First-principles data

compound  space group  system  method  dNN(Re–S) at q = +3 [Å]  Re dopant offset from the lattice site at q = +3 [Å]  dNN(Re–S) at q = +2 [Å]  Re dopant offset from the lattice site at q = +2 [Å]  dNN(Re–S) at q = +1 [Å]  Re dopant offset from the lattice site at q = +1 [Å]
zinc-blende ZnS  F-43m  Re(Zn)  DD-RSH-CAM  2.21  0.04  2.25  0.04  2.28  0.02